Simulation summary

compound, symmetry, case, theory, remark, result
Te2Zr, "Pa-3, No. 205", -, LDA, doubtful: it includes the strain energy of another functional's geometry, energy relative to the 1T phase 312.4 meV/atom
ordered Ga0.75Al0.25As, "P-4m2, No. 115", -1% biaxial strain in the (001) plane, r²SCAN+D3(BJ), -, atomic volume 22 Å³ per atom
C3Si5, Amm2, -, PBEsol, -, minimum optical phonon frequency ω_min at the Γ point (imaginary modes negative) 90.98 cm-1
ordered W0.25Mo0.75Te2, "Imm2, No. 44", -1% biaxial strain in the (010) plane, rev-vdW-DF2, -, longest Te bond length in the first coordination shell 2.731 angstrom; strain perpendicular to the (010) plane 0.500 %